First-principles data

When the (001) surface of MgZnS2 (space group Pnma) (6.9 Å film) is calculated with GGA-PBEsol, the ionization potential is 6.26 eV.
We ran DFT-LDA on a (0 0 1) slab of Cd<sub>3</sub>O<sub>2</sub>Cl<sub>2</sub> (space group P2<sub>1</sub>/c) (14.9 Å film) and found that its ionization potential is 6.37 eV.
When a (1 0 0) slab of In<sub>2</sub>Al<sub>3</sub>P<sub>3</sub>As<sub>2</sub> (space group Imm2) (8.1 Å film) is calculated with HSE06 hybrid DFT, the ionization potential is 5.80 eV.
When the (11-20) surface of MgZn4S4Te (space group R3m) (3.9 Å film) is calculated with HSE06 hybrid DFT, the ionization potential is 6.59 eV.
When a (11-20) slab of CuHfNS (space group R-3m) (3.6 Å film) is calculated with HSE12, the ionization potential is 6.05 eV.
We ran r²SCAN+D3(BJ) on a (10-10) slab of Sr<sub>2</sub>MgS<sub>3</sub> (space group P-3m1) (7.0 Å film) and found that its ionization potential is 4.84 eV.
We ran HSE06 hybrid DFT on a (10-11) slab of SrMn<sub>2</sub>F<sub>6</sub> (space group P-31m) (10.5 Å film) and found that its ionization potential is 6.49 eV.
When an atomically thin sheet of Pt<sub>2</sub>S<sub>3</sub>Se (space group P2<sub>1</sub>/m) (1 layer) is calculated with HSE06+D3, the ionization potential is 6.63 eV.